Simulation summary

Compound  Symmetry  Case  Functional  Valence band maximum below the vacuum level [eV]
AlSnF5  C2/m  (001) surface  r²SCAN  7.0
SnGe3B12  Imm2  (010) surface  r²SCAN  4.2
rhombohedral FrPbF₃(112̄0) surface  R3m, #160  -  r²SCAN+rVV10  5.6
trigonal MnZr₂Cl₆(0001) surface  P3̄m1, #164  -  r²SCAN+U+rVV10  4.2
orthorhombic ordered Hg₀.₂₅Zn₀.₇₅O(010) surface  Pmn2₁, #31  -  r²SCAN  5.9
hexagonal Na₃TaNb₂O₆(0001) surface  P6̄m2, #187  -  r²SCAN  2.5
GaAsO4  I41md  (100) surface  r²SCAN  8.1
sulvanite Cu₃NbTe₄(100) surface  -  -  r²SCAN  4.6